DFT results

α-cristobalite SiO2(101) with 4.9 Q3 silanols per nm², etch step (*O)3Si(OH) + HF(g) + HF(g) → (*O)3SiF + HF(g) + H2O(g) (HF replacing OH, with a second HF as the proton's relay), 1.63 nm² supercell by ωB97M-V//r2SCAN+rVV10 (remark: r2SCAN+rVV10 missed its lab check on barriers) -> activation barrier relative to the adsorbed state 0.83 eV, saddle-point energy relative to the separated reactants -0.17 eV, ETS − E_products(ads) 1.37 eV, overall energy barrier, desorption included (largest energy rise from any state to any later state) 1.23 eV
Si(111) whose top-layer Si atoms each carry one H, etch step (*Si)3SiH + HCl(g) → (*Si)3SiCl + H2(g) (HCl replacing H), 1.15 nm² supercell by ωB97M-V//r2SCAN+rVV10 (remark: r2SCAN+rVV10 missed its lab check on barriers) -> activation barrier relative to the adsorbed state 1.52 eV, saddle-point energy relative to the separated reactants 1.40 eV, ETS − E_products(ads) 2.28 eV, overall energy barrier, desorption included (largest energy rise from any state to any later state) 1.52 eV